Task: estimate the r2SCAN result for ZrCo4Pt (F-43m).
Answer: imaginary part of the interband dielectric function at 3 eV 18 and imaginary part of the interband dielectric function at 5 eV 9.4